First-principles data

Q: What does r2SCAN+rVV10 give for the reaction F* + HfCl4 → Cl* + HfFCl3 on F-covered TiN(111) with all sites of the next N plane occupied by F (0.93 nm² cell)?
A: The r(Cl–Ti) for the bond formed, product structure is 2.47 Å.